DFT results

Task: estimate the r²SCAN result for ZrCu2Zn3 (P63/mmc).
Answer: abs(CQ) for Cu 0.976 MHz and highest ν_NQR(Cu) 0.488 MHz